First-principles data

Te replacing P (Te_{P}) in cubic GaP (under the most favourable growth conditions for the dopant, Δμ_Te = -0.89 eV and Δμ_P = -1.05 eV relative to the elemental phases) was studied in r2SCAN with HSE06 band edges (remark: not checked against measurements), where its formation energy with Fermi level at valence band top (charge +1) equals -0.28 eV, its formation energy with Fermi level at valence band top (charge -1) equals 4.21 eV and its formation energy with Fermi level in mid gap equals 0.85 eV.